At the optB88-vdW//rev-vdW-DF2 level, the reaction C2* → 2 C* on Ru(0001) precovered with 11.8 F per nm² (1.02 nm² cell) (remark: not checked against measurements; the layer rearranges into a higher form than its reference, and a lower one may exist) shows a reaction energy relative to isolated adsorbed species, without coadsorbate interactions of 0.03 eV.